Computed values

Task: estimate the RPBE on rescaled r2SCAN geometries result for a free-standing 2.94 nm thick (11-20) film of TaN (P-6m2) (20 atomic layers).
Answer: max. site magnetic moment 0.35 μB, minimum local magnetic moment (negative if antiparallel to the largest) 0.00 μB and sum of local magnetic moments per 40-atom cell 0.86 μB

Task: estimate the DFT-HSE06 result for an In_Hf-Ta_Hf pair in monoclinic hafnium(IV) oxide (P21/c) (charge +1, spin 1/2, about C1 symmetry, nucleus: O with 2 Hf at 2.14 to 2.23 Å and 1 In at 2.20 Å, with the most spin).
Answer: principal component of A(¹⁷O) with the smallest absolute value 76.3 MHz, ¹⁷O principal hyperfine coupling constant (middle by magnitude) 77.6 MHz, principal component of A(¹⁷O) with the largest absolute value -295 MHz and core correction A_1c to the ¹⁷O Fermi-contact hyperfine coupling 105 MHz

Task: estimate the HSE06 on r2SCAN geometries result for a Ga atom (bonded to 6 O; 3.55 Å from the defect) at interstitial H (charge +1; as a hydroxyl; nearest metals Ga at 2.5 Å, Ga at 2.6 Å, Ga at 3.1 Å, Ga at 3.4 Å and Ga at 3.5 Å) in amorphous gallium zinc oxide with an atomic Ga:Zn ratio of 5:1 (remark: such values missed their lab check; a learned potential made the glass; the sign means little, as η is near 1).
Answer: ⁷¹Ga NMR quadrupolar coupling parameter C_Q 6.8 MHz

Q: What does optB88-vdW//rev-vdW-DF2 give for the reaction MoO2I2* → MoOI2* + O* on Mo(321) precovered with 5.4 I per nm² (1.11 nm² cell) (remark: the same calculation in rev-vdW-DF2 missed its lab check on clean surfaces' barriers; the barrier may be far too high, as the path may not begin at the reactant's lowest pose)?
A: The energy of the activated complex relative to the reactant in the gas phase is -3.11 eV and the ΔE_TS relative to the clean surface (gas-phase reference for both) is 3.63 eV.

Task: estimate the r2SCAN+rVV10 result for the band of the twist of SiH2 bonded to C and Si (mixed with the antisymmetric Si-C stretch of C bonded to four Si; one mode per cell) at the reacting site after the step Si2H6(g) → Si2H5* + H* (at the two atoms of one dimer (bare Si and bare C)) on bare Si(001)-2×1 (2.4 nm² cell) (remark: the product may have lower forms).
Answer: harmonic vibrational frequency 772 cm-1

Task: estimate the r2SCAN+rVV10 result for MoO2Cl2 adsorbed on bare anatase TiO2(001) (coverage 0.78 per nm², intact) (remark: not checked against measurements; partly dissociated, with a bond stretched by over 18%; the real surface's reconstruction is left out; the surface is metastable, as it has a lower form; a bond of the surface opens).
Answer: E_ad (negative values indicate attraction to the surface) -3.67 eV

Task: estimate the DD-RSH-CAM result for Ca on Ce's site in ceria (CeO2) (Fm-3m).
Answer: minimum Ca–O interatomic distance in charge state +2 2.22 Å, off-center displacement of Ca (charge state +2) 0.43 Å, minimum Ca–O interatomic distance in charge state +1 2.25 Å, off-center displacement of Ca (charge state +1) 0.36 Å, minimum Ca–O interatomic distance in charge state -2 2.46 Å and off-center displacement of Ca (charge state -2) 0.00 Å

Task: estimate the r2SCAN+rVV10 result for the reaction YCl3* → YCl3(g) at the added Y atom (originally bonded to 6 F) on YF3(010) plus one YF3 unit (1.66 nm² cell) (remark: not checked against measurements; a state may be metastable).
Answer: energy required for desorption of the etch product 2.99 eV